[DFT-LDA] ordered Hf0.5Zr0.5C(11-20) surface [R-3m], film thickness 9.9 Å: work function = 3.34 eV
[DFT (PBEsol)] W2Mo(10-10) surface [P-3m1], film thickness 7.7 Å: work function = 4.48 eV
[r²SCAN+D3(BJ)-ATM] pyrite IrO2(1 1 0) surface, film thickness 6.9 Å: work function = 5.32 eV
[DFT-LDA] 1T-TiSe2 [P-3m1], atomically thin sheet, number of layers: 2: work function = 5.48 eV